First-principles data

Task: estimate the MACE-MPA-0 (machine-learned potential) result for Pt_{Pd} in Pd (1 in 27).
Answer: substitution energy -0.07 eV

Task: estimate the PBE result for Al substituting for As in lautite (CuAsS) in Pnma (1 in 8).
Answer: substitution energy -0.43 eV

Task: estimate the PET-OMAD-S (machine-learned potential) result for Te substituting for Sb (next to 2 Al and 2 Ga) in Ga3AlP2Sb2 in Cm (1 in 8).
Answer: substitution energy -0.37 eV

Q: What does PBE+D3(BJ) give for Se_{I} (site 2 of 2) in β-BiI (1 in 12) (remark: doubtful)?
A: The substitution energy is 0.95 eV.

Q: What does MACE-MPA-0 (machine-learned potential) give for Mn substituting for Cu in Hf2AuCuSi4 in P-4m2 (1 in 4)?
A: The substitution energy is 0.01 eV.

Task: estimate the r2SCAN result for Zn_{Al} (site 1 of 3) in InAlPAs in P3m1 (1 in 9).
Answer: substitution energy 1.28 eV

Q: What does MACE-MPA-0 (machine-learned potential) give for S_{N} in ZrN in P-3m1 (1 in 18)?
A: The substitution energy is 1.13 eV.

Q: What does PBE+D3(BJ) give for As_{S} (site 1 of 3) in ordered MoS1.5Se0.5 in P3m1 (1 in 12)?
A: The substitution energy is 1.85 eV.

Task: estimate the r2SCAN result for Te_{Se} (site 1 of 5) in ordered Hf0.6Zr0.4Se2 in P-3m1 (1 in 30) (remark: doubtful: it includes the strain energy of another functional's geometry).
Answer: substitution energy 0.89 eV

Task: estimate the PBE result for Bi substituting for Ir in IrO2 in P42/mnm (1 in 8) (remark: doubtful: it includes the strain energy of another functional's geometry).
Answer: substitution energy 1.14 eV

Q: What does r2SCAN give for Sn_{Ga} (14-fold site) in Li2RhPtGa4 in R-3m (under +2% of biaxial strain in the (0001) plane ({111} on the underlying cubic axes), 1 in 16)?
A: The substitution energy is 0.32 eV.

Task: estimate the PBEsol result for Ag_{Pb} in PbSnSTe in R3m (1 in 7) (remark: doubtful).
Answer: substitution energy 1.00 eV

Q: What does r2SCAN give for Cu_{Sn} in tetragonal SnO (under -0.75% of biaxial strain in the (001) plane, 1 in 16) (remark: doubtful: it includes the strain energy of another functional's geometry)?
A: The substitution energy is 1.64 eV.

Task: estimate the PBEsol result for Ce_{Si} (site 2 of 3) in ordered Ge1.5Si1.5N4 in Pm (1 in 6).
Answer: substitution energy 2.53 eV

Task: estimate the PET-OMat-S (machine-learned potential) result for Mo_{Nb} in sulvanite Cu3NbSe4 (1 in 4).
Answer: substitution energy 1.43 eV

Task: estimate the PBE+D3(BJ) result for Bi substituting for Sn in TaSnSe4 in P2/m (1 in 4).
Answer: substitution energy 0.31 eV